Computed values

## tetragonal magnesium metastannate (space group I4/mcm, No. 140), holes
r²SCAN + SOC results
thermopower S with 1e+18 carriers/cm³ at 600 K: 860 μV K⁻¹
thermopower S with 1e+19 carriers/cm³ at 600 K: 661 μV K⁻¹
thermopower S with 1e+20 carriers/cm³ at 600 K: 463 μV K⁻¹
thermopower S with 1e+21 carriers/cm³ at 600 K: 263 μV K⁻¹

## orthorhombic Ba2S3Zn (space group Pnma, No. 62), n-type carriers
HSE06 + SOC results
thermopower S with 1e+18 carriers/cm³ at 600 K: -529 μV K⁻¹
thermopower S with 1e+19 carriers/cm³ at 600 K: -332 μV K⁻¹
thermopower S with 1e+20 carriers/cm³ at 600 K: -151 μV K⁻¹
thermopower S with 1e+21 carriers/cm³ at 600 K: -49 μV K⁻¹

## trigonal Cu2Mg2Sb4Sr3 (space group P-3m1, No. 164), n-type carriers
HSE06 + SOC results
thermopower S with 1e+18 carriers/cm³ at 600 K: -585 μV K⁻¹
thermopower S with 1e+19 carriers/cm³ at 600 K: -416 μV K⁻¹
thermopower S with 1e+20 carriers/cm³ at 600 K: -228 μV K⁻¹
thermopower S with 1e+21 carriers/cm³ at 600 K: -95 μV K⁻¹

## AgCd2InSe4 (space group I-42m), electrons
r²SCAN + SOC results
remark: The undoped crystal's own electrons and holes change the coefficient by 10 μV/K or more up to 10¹⁸ per cm³ at 900 K, and the second set's often at heavier doping and lower temperature too. Those values hang on the gap, and on giving electrons and holes the same relaxation time. r2SCAN usually makes a gap too narrow. HSE06 gives these bands a gap of 1.13 eV
thermopower S with 1e+18 carriers/cm³ at 600 K: -278 μV K⁻¹
thermopower S with 1e+19 carriers/cm³ at 600 K: -117 μV K⁻¹

## cubic calcium scandate (space group Fd-3m, No. 227), n-type carriers
HSE06 + SOC results
thermopower S with 1e+18 carriers/cm³ at 600 K: -623 μV K⁻¹
thermopower S with 1e+19 carriers/cm³ at 600 K: -425 μV K⁻¹
thermopower S with 1e+20 carriers/cm³ at 600 K: -234 μV K⁻¹
thermopower S with 1e+21 carriers/cm³ at 600 K: -81 μV K⁻¹

## monoclinic KLiPO3F·H2O (space group P21/c, No. 14), holes
r²SCAN + SOC results
remark: The holes are so heavy that they may hop rather than move in bands, which the calculation assumes
thermopower S with 1e+18 carriers/cm³ at 600 K: 804 μV K⁻¹
thermopower S with 1e+19 carriers/cm³ at 600 K: 605 μV K⁻¹
thermopower S with 1e+20 carriers/cm³ at 600 K: 407 μV K⁻¹
thermopower S with 1e+21 carriers/cm³ at 600 K: 204 μV K⁻¹

## rock-salt HfC (space group Fm-3m), holes
r²SCAN + SOC results
remark: The undoped crystal's own electrons and holes change the coefficient by 10 μV/K or more up to 10²¹ per cm³ at 300 K, up to 10²¹ at 600 K and up to 10²¹ at 900 K, and the second set's often at heavier doping and lower temperature too. Those values, of which some even have their sign reversed, hang on the overlap, and on giving electrons and holes the same relaxation time. r2SCAN can close a real gap. HSE06 gives these bands no gap
thermopower S with 1e+18 carriers/cm³ at 600 K: -19 μV K⁻¹
thermopower S with 1e+19 carriers/cm³ at 600 K: -19 μV K⁻¹
thermopower S with 1e+20 carriers/cm³ at 600 K: -19 μV K⁻¹
thermopower S with 1e+21 carriers/cm³ at 600 K: -11 μV K⁻¹

## trigonal F2K3NaO6P2 (space group P-3m1, No. 164), holes
HSE06 + SOC results
thermopower S with 1e+18 carriers/cm³ at 600 K: 741 μV K⁻¹
thermopower S with 1e+19 carriers/cm³ at 600 K: 543 μV K⁻¹
thermopower S with 1e+20 carriers/cm³ at 600 K: 345 μV K⁻¹
thermopower S with 1e+21 carriers/cm³ at 600 K: 157 μV K⁻¹